crystal	space group	case	method	result
AcBrClF	R3m	at T = 600 K	r2SCAN+rVV10	upper cut-off frequency enclosing 50% of the integrated spectral thermal conductivity κ(ω) for 100 nm grains 47 1/cm; upper cut-off frequency enclosing 90% of the integrated spectral thermal conductivity κ(ω) for 100 nm grains 98 1/cm
Ba2OSe	P4/nmm	electrons	r2SCAN+SOC	S (900 K, doping 1e+18 cm⁻³) -554 uV/K; S (900 K, doping 1e+19 cm⁻³) -357 uV/K; S (900 K, doping 1e+20 cm⁻³) -172 uV/K
Ca₂TeO₅	C2/c	at T = 300 K	r²SCAN	median MFP of heat-carrying phonons 28 nm; median group velocity of heat-carrying phonons 3.7 km s⁻¹; median lifetime of heat-carrying phonons 5.8 ps
Mn₁₃Y₁₀C₁₈	I4̄3m	-	r²SCAN	volume per atom 12.8 A^3/atom
Magnéli phase Ti₇O₁₃	-	-	r2SCAN+U	dω/dP of the highest-frequency phonon 4.3 cm-1/GPa; mode Grüneisen parameter of the highest-frequency phonon 1.04; lowest mode gamma of vibrations at 50 cm-1 or higher -1.1; elastic bulk modulus 194 GPa
ScLuRb₂S₄	P3̄m1	-	r2SCAN+rVV10	rms atomic displacement of rubidium per Cartesian direction at 298 K 0.115 angstrom; rms atomic displacement of lutetium per Cartesian direction at 298 K 0.080 angstrom; rms atomic displacement of scandium per Cartesian direction at 298 K 0.088 angstrom; rms atomic displacement of sulfur per Cartesian direction at 298 K 0.086 angstrom
SnZnMgF₆	P312	-	r²SCAN	frequency of the most intense IR-active phonon 364 1/cm; absolute infrared intensity of the most intense band 571 km/mol; total IR intensity 2988 km/mol; maximum polar-mode LO frequency ω_LO 515 1/cm
InScSr₂S₅	Cmc2₁	-	HSE	ε_inf 5.35; optical index n 2.31; birefringence 0.057; reflectivity below the band gap 0.157; α_e 30.2 Å³ per formula unit